DFT results

Task: estimate the AM05 result for NiAs-type AlAs in P63/mmc (-2% biaxial strain in the (0001) plane) (remark: doubtful).
Answer: energy difference ΔE with respect to the unstrained lattice 6.417 meV/atom

Q: What does DFT (PBEsol) give for sodium gallium iodide (Na3GaI4) in I4/mmm, No. 139 (-3% uniaxial strain along [110])?
A: The energy difference ΔE with respect to the unstrained lattice is 1.892 meV/atom and the σ (uniaxial, tension positive) is -0.587 GPa.

Q: What does PET-MAD-S 1.6 (machine-learned potential) give for B1 CdO (-1% biaxial strain in the (110) plane)?
A: The energy difference ΔE with respect to the unstrained lattice is 1.797 meV/atom and the average in-plane stress (tensile positive) is -2.221 GPa.

Task: estimate the PET-MAD-S 1.6 (machine-learned potential) result for intermetallic Ni2PtAl3 in P3m1, No. 156 (+0.5% biaxial strain in the (10-10) plane).
Answer: energy difference ΔE with respect to the unstrained lattice 0.551 meV/atom and average in-plane stress (tensile positive) 1.308 GPa